First-principles data

Crystal; Symmetry; Case; Functional; Remark; Theoretical bandgap energy [eV]
Os₂BC₃; Fmm2; -; HSE12s; -; 0.00
CdZn₄Se₄Te; R3m; (0001) biaxial strain, ε = -1%; BEEF-vdW; -; 0.00
Sr₂CrTaO₆; I4/m; -; r2SCANh; not the ground state; 3.36
KZnCoH₆; P312; -; HSE06 hybrid DFT; -; 3.07